LaGaSe2 (P21/m)
functional: r²SCAN+rVV10
heat of formation: -1.59 eV atom⁻¹

NaAg2InF6 (P21/c)
functional: r2SCAN
heat of formation: -2.21 eV atom⁻¹

C15H13IN2OS (P-1)
functional: r²SCAN+rVV10
heat of formation: -0.07 eV atom⁻¹

VMnCoPt (Pmmm)
functional: r2SCAN
heat of formation: -0.41 eV atom⁻¹

A-site-ordered perovskite Cu3Mn4ThO12
functional: r²SCAN+U
heat of formation: -1.96 eV atom⁻¹

Rb2HgU3Se8 (P1)
functional: r²SCAN+rVV10
heat of formation: -1.26 eV atom⁻¹

Sc2HfTaC4 (P2/m)
functional: r2SCAN
heat of formation: -0.79 eV atom⁻¹

HfZrIrCu (F-43m)
functional: r2SCAN
heat of formation: -0.57 eV atom⁻¹

Hf3Rh4Si4 (Immm)
functional: r2SCAN
heat of formation: -1.04 eV atom⁻¹

Y3Sc5 (P4/mmm)
functional: r2SCAN
heat of formation: 0.08 eV atom⁻¹

Ba5Al2Si7 (C2/m)
functional: r2SCAN
heat of formation: -0.48 eV atom⁻¹

Ni4Pt15Cu (P4/mmm)
functional: r2SCAN
heat of formation: -0.10 eV atom⁻¹

Hf5TiZn4 (P4/mmm)
functional: r2SCAN
heat of formation: -0.18 eV atom⁻¹

NHS7 (Pnma)
functional: r²SCAN+rVV10
heat of formation: 0.04 eV atom⁻¹
observed: formation enthalpy 89.3 kJ/mol (298 K)

SrSn4Se6 (P1)
functional: r²SCAN+rVV10
heat of formation: -0.73 eV atom⁻¹

BaNiIn2 (Cmcm)
functional: r2SCAN
heat of formation: -0.40 eV atom⁻¹

Sr2Cu4BiSb3 (P-4m2)
functional: r2SCAN
heat of formation: -0.47 eV atom⁻¹

YScMg (Cmcm)
functional: r2SCAN
heat of formation: -0.04 eV atom⁻¹

ordered CuGa1.5Al0.5 (P-4m2)
functional: r2SCAN
heat of formation: -0.13 eV atom⁻¹

ZrB (Pnma)
functional: r2SCAN
heat of formation: -0.74 eV atom⁻¹

Ni3VS4 (P-43m)
functional: r2SCAN
heat of formation: -0.71 eV atom⁻¹

ZrMn3Ni12 (P4/mmm)
functional: r2SCAN
heat of formation: -0.23 eV atom⁻¹

CaMgGe (P-62m)
functional: r2SCAN
heat of formation: -0.65 eV atom⁻¹

Rb3Sr2UTe6 (C2/m)
functional: r²SCAN+rVV10
heat of formation: -1.46 eV atom⁻¹